With rev-vdW-DF2, we obtain for N2O(ad) → NO(ad) + N(ad) on Cp/Mo(110) (Cp precoverage 2.3 × 10¹⁴ cm⁻²) (in-plane cell area 1.75 nm²) a length of the breaking N-N bond at the TS of 1.84 Å, a ν‡ (magnitude of the imaginary frequency, fixed slab) of 311 cm-1, a Q_ads^TS (Bader, net) of -1.81 e and a zero-point energy contribution to the forward activation barrier of -0.04 eV.
With rev-vdW-DF2, we obtain for the elementary step N2O(ad) → NO(ad) + N(ad) on acac-modified Ru(0001) (ligand density 2.5 nm⁻²) (1.59 nm² cell, acac: acetylacetonate) a length of the breaking N-N bond at the TS of 1.75 Å, a ν‡ (magnitude of the imaginary frequency, fixed slab) of 246 cm-1, a Q_ads^TS (Bader, net) of -1.33 e and a zero-point energy contribution to the forward activation barrier of -0.02 eV.